DFT results

Compound; Space group; Case; Theory; Remark; Number density of defects degrading the 300 K lattice thermal conductivity by 10% [cm⁻³]; Number density of defects degrading the 300 K lattice thermal conductivity by 50% [cm⁻³]
3C-SiC; F-43m; Pd on C's site, charge +2, no free-carrier scattering; HSE06 (partly with r²SCAN force constants) + T-matrix and Boltzmann transport; "the same calculation in r2SCAN missed its lab check on dopants that give free carriers; the defect's scattering is probably a little low; may not be converged in the phonon mesh; from a small supercell, whose images affect the defect strongly"; 4e+18; 5.3e+19